Compound  Space group  Case  Method  κ-weighted median phonon lifetime for transport along the most conductive direction [ps]
alpha-VNaO3  C2/c  at a temperature of 300 K  DFT (r2SCAN)  0.82
RbCrS2O8  P-3  at a temperature of 300 K  r²SCAN+U  2.0